{"formula": "ZrNb4Mn5", "sg": "P4/mmm", "xc": "r2SCAN", "unscreened Drude plasma frequency ħω_p [eV]": 3.98, "lowest principal unscreened plasma frequency [eV]": 1.95, "lowest plasmon energy [eV]": 19.77, "solar-weighted absorptance of an optically thick sample [%]": 40, "visible light transmittance of a 10 nm film [%]": 15, "width of the hyperbolic region [eV]": 0.00}